First-principles data

According to optB88-vdW//r2SCAN+rVV10, the reaction [CH3O3S]* + Mo(CO)6 → [CH3O3S]Mo(CO)5* + CO at a full inhibitor layer of methanesulfonic acid (bound by MeSO3H + OH* → CH3SO3* + H2O; 3.6 per nm²), less one molecule per cell, on amorphous Al2O3 with 7.2 OH per 100 Å² of surface (surface cell area 1.11 nm²) (remark: not checked against measurements; one patch of a glass that a learned potential made; the slab has a lower form) has a transition-state level, with the zero of energy at the separated reactants of 0.59 eV, a transition-state energy relative to the adsorbed state of 1.42 eV, a ΔEr for forming the adsorbed products from the non-interacting reactants of 0.11 eV and a ΔE_rxn (separated reactants → separated products) of 0.14 eV.
According to rev-vdW-DF2//r2SCAN+rVV10, the reaction O-H* + HfCl4 → O-HfCl3* + HCl at a full inhibitor layer of tris(dimethylamino)(methyl)silane (bound by SiMe(NMe2)3 + H* → SiC5H15N2* + C2H7N; 1.4 per nm²), less one molecule per cell, on amorphous SiO2 with 4.1 OH per nm² (1.45 nm² cell) (remark: not checked against measurements; one patch of a glass that a learned potential made; the slab has a lower form) has a transition-state level, with the zero of energy at the separated reactants of -0.60 eV, a transition-state energy relative to the adsorbed state of 0.59 eV, a shift of the transition-state energy by the inhibitor, inhibited less uninhibited surface, each at its best site of -0.13 eV, a ΔEr for forming the adsorbed products from the non-interacting reactants of -0.94 eV and a ΔE_rxn (separated reactants → separated products) of -0.53 eV.
According to PBE0-D3(BJ) on r2SCAN+rVV10 geometries, the reaction Si-CH3 + H2 → Si-H + CH4 of one molecule with one Si-CH3 bond in organosilicate glass (SiCOH) with one methyl group to three Si (modelled as Si30C10O55H30) (at one 1.83 Å bond picked for a low product, with the attacked Si bonded to 3 O and 1 C, and the leaving C to 3 H and 1 Si at angles of 110°, 111° and 112° to the bond) (remark: barely checked against measurements; the glass is a bond-switching model; other bonds change too; probably about 0.2 eV too low, to judge by coupled cluster on molecules) has a relative TS energy ΔETS (w.r.t. the gas-phase reactant and guest-free glass) of 2.77 eV and a ΔE‡ relative to the molecule's lowest minimum beside the bond of 2.57 eV.
At the r2SCAN+rVV10 level, the reaction Si-O + NH3 → Si-NH2 + H-O of one molecule with one Si-O bond in BPSG (Si28B6P4O75 model, Si:B:P = 14:3:2) (3-bond average, typical sites) (remark: barely checked against measurements; the glass is a bond-switching model; probably about 0.2 eV too low, to judge by coupled cluster on molecules; at some sites a higher saddle may lie on the way) shows a relative TS energy ΔETS (w.r.t. the gas-phase reactant and guest-free glass) of 1.69 eV.
At the optB88-vdW//r2SCAN+rVV10 level, the reaction O-[C4H12NSi]* + Hf(NMe2)4 → O-Hf(NMe2)3* + [C4H12NSi]NMe2 (Hf(NMe2)4 = tetrakis(dimethylamido)hafnium) at a full inhibitor layer of bis(dimethylamino)dimethylsilane (bound by SiMe2(NMe2)2 + H* → SiC4H12N* + C2H7N; 1.4 per nm²), less one molecule per cell, on Cu native-oxide surrogate, Cu2O(100) with 5.6 bridging OH per square nanometer (surface cell area 1.43 nm²) (remark: not checked against measurements) shows a transition-state level, with the zero of energy at the separated reactants of 0.30 eV, a transition-state energy relative to the adsorbed state of 1.91 eV, a ΔEr for forming the adsorbed products from the non-interacting reactants of -0.07 eV and a ΔE_rxn (separated reactants → separated products) of -0.50 eV.
According to rev-vdW-DF2//r2SCAN+rVV10, the reaction [C4H7O]* + MoF6 → F* + [C4H7O]MoF5* at a full inhibitor layer of butanal (bound by butanal → C4H7O* + ½ H2; 5.6 per nm²) on bare TiN(100) surface (surface cell area 1.78 nm²) (remark: not checked against measurements; from a constrained structure, not a true saddle; the top may be a constrained point on the way into the layer) has a transition-state level, with the zero of energy at the separated reactants of 0.24 eV.
According to optB88-vdW//r2SCAN+rVV10, the reaction RuO4 → RuO3* + O* at a full inhibitor layer of iodoethane (bound by EtI → C2H5* + I*; 2.7 per nm²), less one molecule per cell, on clean (111) surface of copper (surface cell area 1.48 nm²) (remark: not checked against measurements) has a transition-state level, with the zero of energy at the separated reactants of -2.15 eV, a transition-state energy relative to the adsorbed state of 0.74 eV, a shift of the transition-state energy by the inhibitor, inhibited less uninhibited surface, each at its best site of -0.26 eV and a ΔEr for forming the adsorbed products from the non-interacting reactants of -2.39 eV.
According to r2SCAN+rVV10, the reaction Hf(NMe2)4 → Hf(NMe2)3* + NMe2* (Hf(NMe2)4 = tetrakis(dimethylamido)hafnium) at a full inhibitor layer of C6H6 (bound by C6H6 → C6H6*; 2.5 per nm²), less one molecule per cell, on clean (0001) surface of ruthenium (surface cell area 1.57 nm²) (remark: not checked against measurements; the inhibitors move aside, over an unknown barrier) has a transition-state level, with the zero of energy at the separated reactants of -0.65 eV, a transition-state energy relative to the adsorbed state of 0.43 eV, a shift of the transition-state energy by the inhibitor, inhibited less uninhibited surface, each at its best site of 2.54 eV and a ΔEr for forming the adsorbed products from the non-interacting reactants of -1.12 eV.
According to rev-vdW-DF2//r2SCAN+rVV10, the reaction Mo(NtBu)2(NMe2)2 → Mo(NtBu)2(NMe2)* + NMe2* (Mo(NtBu)2(NMe2)2 = bis(tert-butylimido)bis(dimethylamido)molybdenum) at a full inhibitor layer of acetylacetone (enol) (bound by Hacac → C5H7O2* + ½ H2; 3.3 per nm²), less one molecule per cell, on clean (110) surface of molybdenum (surface cell area 1.54 nm²) (remark: not checked against measurements) has a transition-state level, with the zero of energy at the separated reactants of 1.11 eV, a transition-state energy relative to the adsorbed state of 1.90 eV and a shift of the transition-state energy by the inhibitor, inhibited less uninhibited surface, each at its best site of 5.13 eV.
According to optB88-vdW//r2SCAN+rVV10, the reaction H2 → H* + H* on clean (110) surface of tungsten (surface cell area 1.13 nm²) (remark: r2SCAN+rVV10 missed its lab check on barriers) has a transition-state level, with the zero of energy at the separated reactants of -0.30 eV.
At the r2SCAN+rVV10 level, the reaction [C2H2N3]* + Mo(CO)6 → [C2H2N3]Mo(CO)5* + CO at a full inhibitor layer of 1,2,4-triazole (bound by triazole + NH2* → C2H2N3* + NH3; 3.4 per nm²) on a-Si3N4 with 4.3 NH2/nm² and 4.3 NH/nm² (surface cell area 1.16 nm²) (remark: not checked against measurements; its edge-sharing tetrahedra may be unusually reactive; one patch of a glass that a learned potential made; the slab has a lower form) shows a transition-state level, with the zero of energy at the separated reactants of 0.64 eV, a transition-state energy relative to the adsorbed state of 1.30 eV, a ΔEr for forming the adsorbed products from the non-interacting reactants of -0.03 eV and a ΔE_rxn (separated reactants → separated products) of 0.15 eV.
According to optB88-vdW//r2SCAN+rVV10, the reaction O-H* + MoO2Cl2 → O-MoO2Cl* + HCl at a full inhibitor layer of butylphosphonic acid (bound by BuPO3H2 + OH* → PC4H10O3* + H2O; 3.3 per nm²) on amorphous HfO2 with 6.7 OH per 100 Å² of surface (surface cell area 1.19 nm²) (remark: not checked against measurements; one patch of a glass that a learned potential made) has a transition-state level, with the zero of energy at the separated reactants of 0.10 eV, a transition-state energy relative to the adsorbed state of 0.87 eV, a shift of the transition-state energy by the inhibitor, inhibited less uninhibited surface, each at its best site of 1.07 eV, a ΔEr for forming the adsorbed products from the non-interacting reactants of -0.05 eV and a ΔE_rxn (separated reactants → separated products) of 0.05 eV.
At the r2SCAN+rVV10 level, the reaction HfCl4 → HfCl3* + Cl* at a full inhibitor layer of aniline (bound by aniline → C6H6N* + H*; 4.5 per nm²), less one molecule per cell, on bare TiSi2(001) in the C54 phase (surface cell area 1.57 nm²) (remark: not checked against measurements; from a constrained structure, not a true saddle; the inhibitors move aside, over an unknown barrier; the slab has a lower form; the top may be a constrained point on the way into the layer) shows a transition-state level, with the zero of energy at the separated reactants of 0.11 eV and a shift of the transition-state energy by the inhibitor, inhibited less uninhibited surface, each at its best site of 3.50 eV.
At the PBE0-D3(BJ) on r2SCAN+rVV10 geometries level, the reaction B-C + H2 → B-H + H-C of one molecule with one B-C bond in amorphous SiBCN with 8% H (modelled as Si28B24N54C8H10) (at one 1.42 Å bond picked for a low product, with the attacked B bonded to 1 N and 1 C, and the leaving C to 1 B and 2 Si at angles of 117° and 125° to the bond) (remark: barely checked against measurements; the glass is a bond-switching model; other bonds change too; this glass's gap and easiest reactions may be those of defects; probably about 0.2 eV too low, to judge by coupled cluster on molecules; the attacked bond doesn't fully break) shows a relative TS energy ΔETS (w.r.t. the gas-phase reactant and guest-free glass) of 1.20 eV and a ΔE‡ relative to the molecule's lowest minimum beside the bond of 1.41 eV.
According to r2SCAN on r2SCAN+rVV10 geometries, the reaction Si-N + HF → Si-F + H-N of one molecule with one Si-N bond in hydrogenated amorphous silicon carbonitride (SiCN:H) with 21% H (modelled as Si46N32C26H28) (at one 1.79 Å bond picked as typical, with the attacked Si bonded to 3 N and 1 C, and the leaving N to 3 Si at angles of 116° and 120° to the bond) (remark: barely checked against measurements; the glass is a bond-switching model; this glass's gap and easiest reactions may be those of defects; probably about 0.2 eV too low, to judge by coupled cluster on molecules; the attacked bond doesn't fully break; a higher saddle may lie on the way) has a relative TS energy ΔETS (w.r.t. the gas-phase reactant and guest-free glass) of 0.95 eV and a ΔE‡ relative to the molecule's lowest minimum beside the bond of 1.51 eV.
At the r2SCAN+rVV10 level, the reaction Si-O + NH3 → Si-NH2 + H-O of one molecule with one Si-O bond in glassy Si4O5N2 (3-bond average, typical sites) (remark: barely checked against measurements; a learned potential made the glass; probably about 0.2 eV too low, to judge by coupled cluster on molecules; at some sites the attacked bond doesn't fully break) shows a relative TS energy ΔETS (w.r.t. the gas-phase reactant and guest-free glass) of 2.25 eV and a ΔE‡ relative to the molecule's lowest minimum beside the bond of 2.24 eV.
At the r2SCAN+rVV10 level, the reaction Hf(NMe2)4 → Hf(NMe2)3* + NMe2* (with further changes of bonds; Hf(NMe2)4 = tetrakis(dimethylamido)hafnium) on hydroxylated wurtzite ZnO(0001) (5.6 bridging OH/nm²) (surface cell area 1.08 nm²) (remark: this method missed its lab check on barriers; crowded by its periodic images; the polar slab has an unscreened field; the saddle may be that of another motion) shows a transition-state level, with the zero of energy at the separated reactants of -3.02 eV.
At the RPBE//r2SCAN+rVV10 level, the reaction Mo(CO)6 → Mo(CO)5* + CO* on clean (111) surface of platinum (surface cell area 1.07 nm²) (remark: r2SCAN+rVV10 missed its lab check on barriers; its electronic state is in doubt) shows a transition-state level, with the zero of energy at the separated reactants of -0.13 eV.
According to r2SCAN on r2SCAN+rVV10 geometries, the reaction Si-O + HCl → Si-Cl + H-O of one molecule with one Si-O bond in organosilicate glass (SiCOH) with CH3/Si = 2/3 (Si27C18O45H54 model) (search over bonds of this kind, lowest result) (remark: barely checked against measurements; the glass is a bond-switching model; probably about 0.2 eV too low, to judge by coupled cluster on molecules) has a relative TS energy ΔETS (w.r.t. the gas-phase reactant and guest-free glass) of 0.98 eV.
According to PBE0-D3(BJ) on r2SCAN+rVV10 geometries, the reaction Si-H + H2 → Si-H + H2 of one molecule with one Si-H bond in a-SiC:H with 42 at.% H (modeled as Si40C44H60) (local environment of one 1.47 Å bond selected for an energetically low transition state: target Si linked to 1 H and 3 C, outgoing H to 1 Si) (remark: barely checked against measurements; the glass is a bond-switching model; other bonds change too; probably about 0.2 eV too low, to judge by coupled cluster on molecules) has a relative TS energy ΔETS (w.r.t. the gas-phase reactant and guest-free glass) of 2.32 eV and a ΔE‡ relative to the molecule's lowest minimum beside the bond of 2.36 eV.
At the ωB97M-V//r2SCAN+rVV10 level, the reaction [C5H5N]H* + HfCl4 → [C5H5N]HfCl3* + HCl at a full inhibitor layer of pyridine (bound by pyridine + H* → C5H6N*; 1.4 per nm²) on amorphous TiO2 with 4.1 OH per 100 Å² of surface (surface cell area 1.46 nm²) (remark: not checked against measurements; a lower path may exist; an unconfirmed saddle; one patch of a glass that a learned potential made; the reference layer relaxed to a lower form) shows a transition-state level, with the zero of energy at the separated reactants of -0.11 eV and a transition-state energy relative to the adsorbed state of 1.73 eV.
At the PBE0-D3(BJ) on r2SCAN+rVV10 geometries level, the reaction Si-N + NH3 → Si-NH2 + H-N of one molecule with one Si-N bond in glassy Si2N2O (one representative bond, length 1.69 Å, reacting Si center with 1 O and 3 N neighbors, departing N with 3 Si at 90° and 156° relative to the bond) (remark: barely checked against measurements; a learned potential made the glass; probably about 0.2 eV too low, to judge by coupled cluster on molecules; the attacked bond doesn't fully break; a higher saddle may lie on the way) shows a relative TS energy ΔETS (w.r.t. the gas-phase reactant and guest-free glass) of 2.36 eV and a ΔE‡ relative to the molecule's lowest minimum beside the bond of 1.54 eV.
At the r2SCAN+rVV10 level, the reaction Si-Si + HF → Si-F + H-Si of one molecule with one Si-Si bond in a-SiOₓ (x = 1.75, Si40O70 model) (at one 2.35 Å bond picked for a low product, with the attacked Si bonded to 3 O and 1 Si, and the leaving Si to 3 O and 1 Si at angles of 106°, 111° and 113° to the bond) (remark: barely checked against measurements; the glass is a bond-switching model; other bonds change too; probably about 0.2 eV too low, to judge by coupled cluster on molecules) shows a relative TS energy ΔETS (w.r.t. the gas-phase reactant and guest-free glass) of 1.16 eV and a ΔE‡ relative to the molecule's lowest minimum beside the bond of 1.67 eV.
According to r2SCAN on r2SCAN+rVV10 geometries, the reaction Si-O + H2O → Si-OH + H-O of one molecule with one Si-O bond in amorphous La2Si2O7 (at one 1.59 Å bond picked for a low transition state, with the attacked Si bonded to 4 O, and the leaving O to 1 Si and 2 La at angles of 105° and 141° to the bond) (remark: barely checked against measurements; a learned potential made the glass; other bonds change too; probably about 0.2 eV too low, to judge by coupled cluster on molecules; the search is unsure in glasses with a metal; the attacked bond doesn't fully break; a higher saddle may lie on the way) has a relative TS energy ΔETS (w.r.t. the gas-phase reactant and guest-free glass) of 0.30 eV.